DFT results

hybrid DFT (HSE06) run on Ga vacancy with added 3 H near the interface of pseudomorphic Al0.25Ga0.75N on GaN(0001), 4.2 Å into the Al0.25Ga0.75N from interface 1, the Ga face, (0001), of GaN against Al0.25Ga0.75N (remark: one site in one model; the defect moves or rebonds away from this site; not checked against measurements) finished: binding energy (positive if bound) relative to 3 separate atoms of interstitial H 5.0 Å into the Al0.25Ga0.75N (Fermi level at the VBM of GaN) = 3.33 eV